Computed values

Within DFT-PBEsol, KAgC2N2 (R-3m) is found to have a formation energy of 0.07 eV per atom. In the lab, KAgC2N2 (P-31c) shows a formation enthalpy of -16.3 kJ/mol (298.15 K).
ordered Cs₀.₅Rb₀.₅CdSb₀.₅As₀.₅ (P1) was studied in hybrid DFT (HSE06), where its density equals 5.241 g/cm³, its mean distance to the nearest neighbour equals 3.111 Å, its lattice constant a equals 9.584 Å, its lattice constant b equals 9.585 Å and its lattice constant c equals 10.04 Å.